When TiTaCo2Si2 (Amm2) is calculated with r²SCAN, the theoretical density is 8.605 g/cc, the average nearest-neighbor distance is 2.428 Å, the length of lattice vector a is 3.827 Å, the lattice parameter b is 3.210 Å, the c-axis length is 12.66 Å and the average first-shell bond length around the Co site is 2.514 Å.

When Ca₂MgBiAs (Cmc2₁) is calculated with r²SCAN, the theoretical density is 4.624 g/cc, the average nearest-neighbor distance is 2.898 Å, the length of lattice vector a is 4.523 Å, the lattice parameter b is 17.41 Å, the c-axis length is 7.085 Å and the mean distance between the bismuth site and the 6 closest atoms is 3.121 Å.

We ran r²SCAN on ordered Sn₀.₂₅Si₀.₆₂₅Ge₀.₁₂₅ (Pm) and found that its theoretical density is 3.938 g/cc, its average nearest-neighbor distance is 2.416 Å, its length of lattice vector a is 6.701 Å, its lattice parameter b is 4.038 Å, its c-axis length is 7.022 Å and its angle β between the conventional lattice vectors a and c is 90.03 degrees.

When Al₃NAs₂ (I4̄m2) is calculated with r²SCAN, the theoretical density is 3.825 g/cc, the average nearest-neighbor distance is 2.214 Å, the length of lattice vector a is 3.727 Å, the c-axis length is 15.30 Å and the mean distance between the nitrogen site and the 4 closest atoms is 2.039 Å.